First-principles data

[DD-PBE0 on HSE06 geometries] monoclinic HfO2 (space group P21/c), W on Hf's site next to Zr on Hf's site, charge +1, spin 1/2, about C1 symmetry, nucleus: Hf with 7 O at 2.04 to 2.23 Å, 3.42 Å from the atom with the most spin (remark: hardly checked against measurements for such a metal; the isotropic part lacks core polarization): A_iso(¹⁷⁷Hf) = 26.9 MHz, ¹⁷⁷Hf anisotropic hyperfine parameter b (A∥ = a + 2b) = 1.04 MHz
[DFT (r2SCAN)] an O vacancy with added N near the interface of amorphous Al2O3 on amorphous InGa3Zn2O8, 0.4 Å into the amorphous Al2O3 from interface 2 (remark: one site in one model; includes a wider rearrangement of the stack; a lower structure may be missing; the defect moves or rebonds away from this site; an unsure charge correction; not checked against measurements): detachment energy of nitrogen as a free atom when the Fermi level lies at the valence band edge of amorphous InGa3Zn2O8 = 6.04 eV